Computed values

According to PBEsol, Au3Co2NiO6 (C2/m) (remark: not the ground state; doubtful: the cell and its end members may not have kept one structure) has an energy of mixing from AuCoO2 and AuNiO2 in the R-3m structure of -1.405 meV/atom.
According to r²SCAN, Au3CoNi2O6 (C2/m) (remark: not the ground state; doubtful: the cell and its end members may not have kept one structure) has an energy of mixing from AuCoO2 and AuNiO2 in the R-3m structure of -2.248 meV/atom.